compound	space group	system	functional	remark	result
Cs2ZrClBr5	I4mm	-	OFR2	doubtful	hole effective mass mh* harmonically averaged over directions 1.260 m_e
Li7TaO6	R3	-0.5% biaxial strain in the (10-10) plane	GLLB-SC	-	hole effective mass mh* harmonically averaged over directions 1.314 m_e
InS	Pnnm	+0.5% uniaxial strain parallel to [001]	TASK	-	hole effective mass mh* harmonically averaged over directions 0.788 m_e
KAg3ZnC6N6	P312	-	HLE16	-	hole effective mass mh* harmonically averaged over directions 1.735 m_e
ordered CaSe0.25Te0.75	Cmmm	-	r²SCAN	-	hole effective mass mh* harmonically averaged over directions 0.395 m_e; polycrystalline shear modulus in the Voigt-Reuss-Hill approximation 28.26 GPa; E_Hill 69.37 GPa; Poisson's ratio (Voigt–Reuss–Hill average) 0.227; longitudinal sound speed in the polycrystalline material 4.384 km s⁻¹
C6H14O5	C2	-	r2SCAN+rVV10	doubtful	hole effective mass mh* harmonically averaged over directions 2.393 m_e
C7H8O	P2_1	-	N12	doubtful	hole effective mass mh* harmonically averaged over directions 2.432 m_e
ordered Ba2AuSb0.5P0.5	P2/m	-	r²SCAN	doubtful	hole effective mass mh* harmonically averaged over directions 0.713 m_e
Al3AuO6	P-1	P = 2 GPa	SCAN+rVV10	-	hole effective mass mh* harmonically averaged over directions 2.082 m_e
TiPdPb	F-43m	-	GGA-PBEsol	-	hole effective mass mh* harmonically averaged over directions 0.857 m_e; polycrystalline shear modulus in the Voigt-Reuss-Hill approximation 41.49 GPa; E_Hill 111.7 GPa; single-crystal elastic constant C11 165.6 GPa; single-crystal elastic constant C12 98.69 GPa
C10H12As2O8S2	P-1	-	r2SCAN+D3(BJ)	doubtful	hole effective mass mh* harmonically averaged over directions 2.094 m_e
Pb4Al6O12Te	I-43m	-	rMS-RPBEl	doubtful	hole effective mass mh* harmonically averaged over directions 2.332 m_e
C5H7Br2N5	Pnma	-	LDA	doubtful	hole effective mass mh* harmonically averaged over directions 3.234 m_e
CsMg3CdBi3	Pmm2	-	EV93	-	hole effective mass mh* harmonically averaged over directions 0.259 m_e
LaBi4ScO9	Cm	-	BEEF-vdW	doubtful	hole effective mass mh* harmonically averaged over directions 1.405 m_e
BPH5Br	Cmc2_1	-	r2SCAN+rVV10	doubtful	hole effective mass mh* harmonically averaged over directions 2.919 m_e
Na3Eu3Sb2Bi	P-62m	-	HSE	-	hole effective mass mh* harmonically averaged over directions 0.196 m_e; largest on-site spin moment 6.740 Bohr magnetons
ordered In0.2Al0.8As0.8Sb0.2	I-4m2	(001) in-plane biaxial strain of +0.8%	GGA-PBEsol	-	hole effective mass mh* harmonically averaged over directions 0.171 m_e; strain energy per atom 0.900 meV/atom; mean in-plane stress (negative in compression) 0.723 GPa
AlGa4NP4	P1	under biaxial strain of -2.4% in the (001) plane, other dimensions fixed	r²SCAN	-	hole effective mass mh* harmonically averaged over directions 0.398 m_e; strain energy per atom 17.13 meV/atom; mean in-plane stress (negative in compression) -6.609 GPa
Au2ClF3	P-1	-	rVV10	-	hole effective mass mh* harmonically averaged over directions 1.285 m_e; polycrystalline shear modulus in the Voigt-Reuss-Hill approximation 7.60 GPa; E_Hill 20.99 GPa; frequency of the highest optical mode at Γ in the computed cell 510.4 1/cm; Poisson's ratio (Voigt–Reuss–Hill average) 0.381
Cd2Hg3ZnS6	P3m1	-	TASK	-	hole effective mass mh* harmonically averaged over directions 0.385 m_e
YScRh2Te2	P-4m2	-	r²SCAN	-	hole effective mass mh* harmonically averaged over directions 0.179 m_e
ordered In0.3Ga0.3Al0.4P0.6As0.4	Cm	-	GGA-PBEsol	-	hole effective mass mh* harmonically averaged over directions 0.205 m_e
C16H6Cl2N4	P21/c	at 2 GPa	LDA	-	hole effective mass mh* harmonically averaged over directions 1.679 m_e